Computed values

[harmonic transition-state theory on RPBE//rev-vdW-DF2] splitting of chemisorbed CH3CCH into adsorbed CH3CC and a hydrogen adatom on Al-terminated Ni2Al3(10-11): lg(k_fwd/s⁻¹) at 200 °C = -0.9, lg(k_fwd/s⁻¹) at 300 °C = 1.6, lg(k_fwd/s⁻¹) at 400 °C = 3.4, 300 °C reverse rate constant per site at unit coverages, log10(k/s⁻¹) = 3.6, log10 of the probability of reaction per surface impingement from the gas at 300 °C = -0.3
[harmonic transition-state theory on rev-vdW-DF2] reaction Ir(EtCp)(cod)* → Ir(EtCp)* + cod* on Ir(100), cod: 1,5-cyclooctadiene (remark: this method missed its lab check on barriers; only an estimate, as no saddle converged): lg(k_fwd/s⁻¹) at 200 °C = -19.5, lg(k_fwd/s⁻¹) at 300 °C = -13.6, lg(k_fwd/s⁻¹) at 400 °C = -9.4, 300 °C reverse rate constant per site at unit coverages, log10(k/s⁻¹) = -44.2, log10 of the probability of reaction per surface impingement from the gas at 300 °C = -16.0
[harmonic transition-state theory on optB88-vdW//rev-vdW-DF2] dissociation of adsorbed MoOCl4 into MoOCl3* and Cl* on Si-terminated MoSi2(112) (tetragonal phase) bearing 6.5 CH3 per nm², surface cell area 1.24 nm² (remark: the same calculation in rev-vdW-DF2 missed its lab check on clean surfaces' barriers; the surface itself rearranges; the layer rearranges into a higher form than its reference, and a lower one may exist; an adsorbed state may be short-lived; the layer has a lower arrangement that the search missed; the barrier may be too high, as the path starts above the reactants' lowest state; may include a further rebuilding of the surface; may be too fast, as any rise to the separated fragments isn't counted): lg(k_fwd/s⁻¹) at 200 °C = 5.6, lg(k_fwd/s⁻¹) at 300 °C = 6.8, lg(k_fwd/s⁻¹) at 400 °C = 7.6
[harmonic transition-state theory on r2SCAN+rVV10//rev-vdW-DF2] SiH3CH3* → CH3* + SiH3* on the (111) face of NiSi, Ni/Si-terminated, with 1.9 acac nm⁻² preadsorbed, 1.54 nm² cell, acac: acetylacetonate (remark: the same calculation in rev-vdW-DF2 missed its lab check on clean surfaces' barriers; only an estimate, as no saddle converged): lg(k_fwd/s⁻¹) at 200 °C = -4.4, lg(k_fwd/s⁻¹) at 300 °C = -1.8, lg(k_fwd/s⁻¹) at 400 °C = 0.1, 300 °C reverse rate constant per site at unit coverages, log10(k/s⁻¹) = -10.4, log10 of the reactive sticking probability at 300 °C, assuming no blocking by the layer = -13.6